Calculated properties

At the rev-vdW-DF2 level, O abstraction from HCOOH* forming CHOH* and O* on Ir(111) functionalized with 1.9 acac per nm² (1.61 nm² cell, acac: acetylacetonate) shows a r(O···C) of the scissile bond in the transition structure of 1.98 Å, an absolute value of the transition-state imaginary frequency, frozen slab of 325 cm^-1, a transition-state net Bader charge of the adsorbate of -0.52 e and a ZPE correction to the forward barrier of -0.03 eV.